DFT results

With r2SCAN on r2SCAN+rVV10 geometries, we obtain for a free-standing (001) slab of polar orthorhombic (Pca21) ZrO$_2$ with 12 cation layers (P along [001], double-sided H$_2$O adsorption (2 per face) with 1 H⁺ removed at P+ and re-adsorbed at P−, all per 27 Å² cell) (remark: not checked against measurements; rough, as the bare film leaves this phase) an energy change from the bare film (per cell, taking up H2O, negative if favorable) of -5.920 eV.

With one-shot HSE06 on r2SCAN+rVV10 orbitals and geometries, we obtain for a free-standing (101) slab of polar orthorhombic (Pca21) Hf$_{0.5}$Zr$_{0.5}$O$_2$ with 8 cation layers (c-axis polarization, alternating hafnium and zirconium planes, uptake of 2 OH⁻ per 37 Å² on the positive face and as many H⁺ on the negative face) (remark: not checked against measurements; includes the effect of the field from its faces' net charge; the bare film is only metastable; it may have no barrier to the lower form; only metastable) an energy change from the bare film (per pair of charges put on the faces, taking up H2O, negative if favorable) of -1.518 eV.